First-principles data

Calculations on the nearest metal to an H on metal at an O vacancy holding one H (charge +1) in amorphous indium gallium oxide with an atomic In:Ga ratio of 2:1 with LAK ΔSCF on r²SCAN geometries (remark: not checked against measurements; a learned potential made the glass; some sites include a lasting rearrangement of the glass) yield a scatter (1σ) of the core-level In 3d binding-energy shift (over 10 sites where that is In) of 0.25 eV.
Calculations on the nearest metal to an H on metal at interstitial H (charge -1) in amorphous InGaZnO₄ (a-InGaZnO₄) with HSE06 ΔSCF on r²SCAN geometries (remark: not checked against measurements; a learned potential made the glass; some sites include a lasting rearrangement of the glass; most sites probably have a lower form) yield a scatter (1σ) of the core-level In 3d binding-energy shift (over 17 sites where that is In) of 0.22 eV and a scatter (1σ) of the core-level Zn 2p binding-energy shift (over 31 sites where that is Zn) of 0.24 eV.